DFT results

Crystal & Symmetry & Theory & Remark & Formation energy [eV per atom] \\
\hline
zinc tin oxide ZnSnO$_{2}$ & P4mm & MACE-MPA-0 (machine-learned potential) & doubtful: it includes the strain energy of another functional's geometry & -1.24 \\
zirconium platinum germanide ZrPtGe$_{2}$ & Pmc2$_{1}$ & PBE & doubtful: it includes the strain energy of another functional's geometry & -0.48 \\